{"formula": "cubic ZnS (F-43m) with Br/(Br+S) = 3.12% (8.0×10²⁰ cm⁻³)", "case": "neutral dopants in a periodic supercell, lattice constants fixed at the undoped r2SCAN values, -43m site symmetry", "xc": "r²SCAN", "remark": "not checked against measurements", "average Br nearest-neighbor distance [Å]": 2.622, "distance of Br from the ideal lattice position [Å]": 0.00, "mean radius R1 of the replaced atom's first coordination shell in the dopant-free host [Å]": 2.334}